Crystal & Symmetry & System & Method & Result \\
\hline
Ga4NAs2Sb & I-42m & at 0.5 GPa & HSE06 & calculated direct band gap 1.031 eV \\
CuNi₂AuN & P4/mmm, #123 & - & PBEsol & basal-plane ρλ 10.46 10⁻¹⁶ Ω m²; ρλ product along [001] 27.94 10⁻¹⁶ Ω m²; polycrystalline Poisson's ratio ν (Hill average) 0.346; polycrystalline longitudinal elastic wave velocity v$_{l}$ 5.221 km/s; polycrystalline transverse sound velocity 2.532 km/s; Debye temperature from elastic wave velocities 380.6 K \\